Simulation summary

[r2SCAN meta-GGA] SmCoGa5 [P4/mmm, tetragonal]: unscreened Drude plasma frequency ħω_p = 4.76 eV, lowest of the three principal unscreened plasma energies = 3.55 eV, energy of the lowest-lying plasmon = 14.80 eV, absorptance averaged over the solar spectrum in the opaque limit = 41 %, daylight transmittance of a 10 nm film = 16 %, hyperbolic window width = 0.00 eV
[r2SCAN meta-GGA] YPt3Sn [I4mm, tetragonal]: unscreened Drude plasma frequency ħω_p = 4.09 eV, lowest of the three principal unscreened plasma energies = 3.89 eV, energy of the lowest-lying plasmon = 12.49 eV, absorptance averaged over the solar spectrum in the opaque limit = 43 %, daylight transmittance of a 10 nm film = 21 %, hyperbolic window width = 0.00 eV
[r2SCAN meta-GGA] Sc3Zn8 [Immm]: unscreened Drude plasma frequency ħω_p = 4.90 eV, lowest of the three principal unscreened plasma energies = 3.42 eV, energy of the lowest-lying plasmon = 13.52 eV, quasi-static Q_LSPR (−ε_1/ε_2) at 633 nm = 0.40, absorptance averaged over the solar spectrum in the opaque limit = 38 %, daylight transmittance of a 10 nm film = 37 %
[r2SCAN meta-GGA] NbW5 [Cmmm, orthorhombic]: unscreened Drude plasma frequency ħω_p = 6.84 eV, quasi-static Q_LSPR (−ε_1/ε_2) at 633 nm = 0.04, absorptance averaged over the solar spectrum in the opaque limit = 37 %, daylight transmittance of a 10 nm film = 19 %, absorptive part ε_2 of the interband dielectric function averaged from 800 to 2500 nm = 28
[r2SCAN meta-GGA] Ca3Cu2Sn3 [Cmcm, orthorhombic]: unscreened Drude plasma frequency ħω_p = 3.45 eV, lowest of the three principal unscreened plasma energies = 2.79 eV, energy of the lowest-lying plasmon = 12.75 eV, absorptance averaged over the solar spectrum in the opaque limit = 49 %, daylight transmittance of a 10 nm film = 24 %, hyperbolic window width = 0.00 eV
[r2SCAN meta-GGA] PdAu6Sn [P-6m2, hexagonal]: unscreened Drude plasma frequency ħω_p = 5.54 eV, lowest of the three principal unscreened plasma energies = 5.22 eV, quasi-static Q_LSPR (−ε_1/ε_2) at 633 nm = 0.76, absorptance averaged over the solar spectrum in the opaque limit = 30 %, daylight transmittance of a 10 nm film = 28 %, hyperbolic window width = 0.00 eV
[r2SCAN meta-GGA] FePt3 [P6_3/mmc, hexagonal]: unscreened Drude plasma frequency ħω_p = 5.03 eV, lowest of the three principal unscreened plasma energies = 4.70 eV, quasi-static Q_LSPR (−ε_1/ε_2) at 633 nm = 0.17, absorptance averaged over the solar spectrum in the opaque limit = 35 %, daylight transmittance of a 10 nm film = 11 %, hyperbolic window width = 0.00 eV
[r2SCAN meta-GGA] Co2Pt3Zn [P4/mmm, tetragonal]: unscreened Drude plasma frequency ħω_p = 6.35 eV, lowest of the three principal unscreened plasma energies = 6.01 eV, quasi-static Q_LSPR (−ε_1/ε_2) at 633 nm = 0.15, absorptance averaged over the solar spectrum in the opaque limit = 34 %, daylight transmittance of a 10 nm film = 19 %, hyperbolic window width = 0.00 eV
[r2SCAN meta-GGA] B20 RhSn: unscreened Drude plasma frequency ħω_p = 1.89 eV, energy of the lowest-lying plasmon = 16.26 eV, absorptance averaged over the solar spectrum in the opaque limit = 49 %, daylight transmittance of a 10 nm film = 19 %, absorptive part ε_2 of the interband dielectric function averaged from 800 to 2500 nm = 29
[r2SCAN meta-GGA] Ti2SnP [R3m, rhombohedral]: unscreened Drude plasma frequency ħω_p = 3.74 eV, lowest of the three principal unscreened plasma energies = 2.89 eV, energy of the lowest-lying plasmon = 17.78 eV, absorptance averaged over the solar spectrum in the opaque limit = 47 %, daylight transmittance of a 10 nm film = 24 %, hyperbolic window width = 0.00 eV
[r2SCAN meta-GGA] MgRuGa [Pmmm, orthorhombic]: unscreened Drude plasma frequency ħω_p = 5.18 eV, lowest of the three principal unscreened plasma energies = 4.03 eV, energy of the lowest-lying plasmon = 16.30 eV, quasi-static Q_LSPR (−ε_1/ε_2) at 633 nm = 0.44, absorptance averaged over the solar spectrum in the opaque limit = 44 %, daylight transmittance of a 10 nm film = 50 %
[r2SCAN meta-GGA] Sc2Pd5Ge [Pbam, orthorhombic]: unscreened Drude plasma frequency ħω_p = 2.94 eV, lowest of the three principal unscreened plasma energies = 2.68 eV, energy of the lowest-lying plasmon = 10.72 eV, absorptance averaged over the solar spectrum in the opaque limit = 46 %, daylight transmittance of a 10 nm film = 20 %, hyperbolic window width = 0.00 eV
[r2SCAN meta-GGA] BaSrPt2Sn4 [Amm2]: unscreened Drude plasma frequency ħω_p = 4.23 eV, lowest of the three principal unscreened plasma energies = 3.53 eV, energy of the lowest-lying plasmon = 12.09 eV, absorptance averaged over the solar spectrum in the opaque limit = 49 %, daylight transmittance of a 10 nm film = 33 %, hyperbolic window width = 0.00 eV
[r2SCAN meta-GGA] Pd2PtSb4 [C2/m, monoclinic]: unscreened Drude plasma frequency ħω_p = 4.92 eV, lowest of the three principal unscreened plasma energies = 3.68 eV, energy of the lowest-lying plasmon = 16.43 eV, quasi-static Q_LSPR (−ε_1/ε_2) at 633 nm = 0.30, absorptance averaged over the solar spectrum in the opaque limit = 34 %, daylight transmittance of a 10 nm film = 19 %
[r2SCAN meta-GGA] Ba2Ni4Ga3Sn [P-4m2, tetragonal]: unscreened Drude plasma frequency ħω_p = 3.88 eV, lowest of the three principal unscreened plasma energies = 2.24 eV, energy of the lowest-lying plasmon = 11.76 eV, quasi-static Q_LSPR (−ε_1/ε_2) at 633 nm = 0.53, absorptance averaged over the solar spectrum in the opaque limit = 38 %, daylight transmittance of a 10 nm film = 35 %
[r2SCAN meta-GGA] ScMo2Al [P4mm]: unscreened Drude plasma frequency ħω_p = 3.22 eV, lowest of the three principal unscreened plasma energies = 1.98 eV, energy of the lowest-lying plasmon = 16.93 eV, absorptance averaged over the solar spectrum in the opaque limit = 43 %, daylight transmittance of a 10 nm film = 13 %, hyperbolic window width = 0.00 eV
[r2SCAN meta-GGA] SrRuRh2Ga4 [R-3m, rhombohedral]: unscreened Drude plasma frequency ħω_p = 3.58 eV, lowest of the three principal unscreened plasma energies = 1.11 eV, energy of the lowest-lying plasmon = 14.92 eV, absorptance averaged over the solar spectrum in the opaque limit = 48 %, daylight transmittance of a 10 nm film = 27 %, hyperbolic window width = 0.12 eV
[r²SCAN+rVV10] Ac4NiRhBr2 [P2/m]: unscreened Drude plasma frequency ħω_p = 2.71 eV, lowest of the three principal unscreened plasma energies = 0.85 eV, energy of the lowest-lying plasmon = 11.26 eV, absorptance averaged over the solar spectrum in the opaque limit = 55 %, daylight transmittance of a 10 nm film = 51 %, hyperbolic window width = 0.06 eV
[r2SCAN meta-GGA] NbRu2Pt [P4/mmm, tetragonal]: unscreened Drude plasma frequency ħω_p = 6.13 eV, lowest of the three principal unscreened plasma energies = 5.63 eV, energy of the lowest-lying plasmon = 13.08 eV, absorptance averaged over the solar spectrum in the opaque limit = 34 %, daylight transmittance of a 10 nm film = 8 %, hyperbolic window width = 0.00 eV
[r2SCAN meta-GGA] LaNiRhAl2 [P4/nmm, tetragonal]: unscreened Drude plasma frequency ħω_p = 3.59 eV, lowest of the three principal unscreened plasma energies = 2.66 eV, energy of the lowest-lying plasmon = 13.54 eV, quasi-static Q_LSPR (−ε_1/ε_2) at 633 nm = 0.08, absorptance averaged over the solar spectrum in the opaque limit = 39 %, daylight transmittance of a 10 nm film = 23 %
[r2SCAN meta-GGA] Rh2CuGa [P4/mmm, tetragonal]: unscreened Drude plasma frequency ħω_p = 4.88 eV, lowest of the three principal unscreened plasma energies = 4.69 eV, energy of the lowest-lying plasmon = 16.01 eV, quasi-static Q_LSPR (−ε_1/ε_2) at 633 nm = 0.05, absorptance averaged over the solar spectrum in the opaque limit = 39 %, daylight transmittance of a 10 nm film = 23 %
[r2SCAN meta-GGA] Sc5IrPt2 [Pbam]: unscreened Drude plasma frequency ħω_p = 2.30 eV, lowest of the three principal unscreened plasma energies = 2.01 eV, energy of the lowest-lying plasmon = 12.25 eV, quasi-static Q_LSPR (−ε_1/ε_2) at 633 nm = 0.04, absorptance averaged over the solar spectrum in the opaque limit = 47 %, daylight transmittance of a 10 nm film = 31 %
[r2SCAN meta-GGA] Nb2PtBe2 [P4/mbm, tetragonal]: unscreened Drude plasma frequency ħω_p = 3.00 eV, lowest of the three principal unscreened plasma energies = 2.63 eV, energy of the lowest-lying plasmon = 6.61 eV, absorptance averaged over the solar spectrum in the opaque limit = 43 %, daylight transmittance of a 10 nm film = 17 %, hyperbolic window width = 0.00 eV
[r2SCAN meta-GGA] Ta5MnFe4 [P4/mmm, tetragonal]: unscreened Drude plasma frequency ħω_p = 4.43 eV, lowest of the three principal unscreened plasma energies = 3.79 eV, energy of the lowest-lying plasmon = 21.13 eV, absorptance averaged over the solar spectrum in the opaque limit = 43 %, daylight transmittance of a 10 nm film = 16 %, hyperbolic window width = 0.00 eV
[r2SCAN meta-GGA] MgCoGe2 [Cmcm, orthorhombic]: unscreened Drude plasma frequency ħω_p = 4.01 eV, lowest of the three principal unscreened plasma energies = 3.49 eV, energy of the lowest-lying plasmon = 17.74 eV, absorptance averaged over the solar spectrum in the opaque limit = 46 %, daylight transmittance of a 10 nm film = 20 %, hyperbolic window width = 0.02 eV
[r2SCAN meta-GGA] La5Ge3C [P63/mcm]: unscreened Drude plasma frequency ħω_p = 1.44 eV, lowest of the three principal unscreened plasma energies = 1.02 eV, energy of the lowest-lying plasmon = 12.96 eV, absorptance averaged over the solar spectrum in the opaque limit = 53 %, daylight transmittance of a 10 nm film = 27 %, hyperbolic window width = 0.00 eV
[r2SCAN meta-GGA] Sc4Pd2CuZn [R-3m, rhombohedral]: unscreened Drude plasma frequency ħω_p = 4.69 eV, lowest of the three principal unscreened plasma energies = 4.63 eV, energy of the lowest-lying plasmon = 13.16 eV, quasi-static Q_LSPR (−ε_1/ε_2) at 633 nm = 0.62, absorptance averaged over the solar spectrum in the opaque limit = 39 %, daylight transmittance of a 10 nm film = 58 %
[r2SCAN meta-GGA] YZnGe [P63/mmc]: unscreened Drude plasma frequency ħω_p = 2.69 eV, lowest of the three principal unscreened plasma energies = 2.12 eV, energy of the lowest-lying plasmon = 14.75 eV, absorptance averaged over the solar spectrum in the opaque limit = 49 %, daylight transmittance of a 10 nm film = 21 %, hyperbolic window width = 0.06 eV
[r2SCAN meta-GGA] CaLaAl2 [Amm2, orthorhombic]: unscreened Drude plasma frequency ħω_p = 2.43 eV, lowest of the three principal unscreened plasma energies = 2.00 eV, energy of the lowest-lying plasmon = 11.49 eV, quasi-static Q_LSPR (−ε_1/ε_2) at 633 nm = 0.04, absorptance averaged over the solar spectrum in the opaque limit = 46 %, daylight transmittance of a 10 nm film = 27 %
[r2SCAN meta-GGA] La5Ag4Au [P4/mmm]: unscreened Drude plasma frequency ħω_p = 4.85 eV, lowest of the three principal unscreened plasma energies = 4.52 eV, energy of the lowest-lying plasmon = 10.70 eV, quasi-static Q_LSPR (−ε_1/ε_2) at 633 nm = 0.20, absorptance averaged over the solar spectrum in the opaque limit = 41 %, daylight transmittance of a 10 nm film = 33 %
[r2SCAN meta-GGA] Rh2Bi3 [P63/mmc]: unscreened Drude plasma frequency ħω_p = 4.58 eV, lowest of the three principal unscreened plasma energies = 4.19 eV, energy of the lowest-lying plasmon = 15.71 eV, quasi-static Q_LSPR (−ε_1/ε_2) at 633 nm = 0.68, absorptance averaged over the solar spectrum in the opaque limit = 35 %, daylight transmittance of a 10 nm film = 27 %
[r2SCAN meta-GGA] LaFe3Si2 [P6_3/mmc, hexagonal]: unscreened Drude plasma frequency ħω_p = 4.00 eV, lowest of the three principal unscreened plasma energies = 3.33 eV, energy of the lowest-lying plasmon = 15.58 eV, quasi-static Q_LSPR (−ε_1/ε_2) at 633 nm = 0.13, absorptance averaged over the solar spectrum in the opaque limit = 44 %, daylight transmittance of a 10 nm film = 30 %